Calculated properties

mBEEF predicts that Sr2Ag2In [C2/c] (remark: doubtful: it includes the strain energy of another functional's geometry) has a formation energy of -0.44 eV per atom.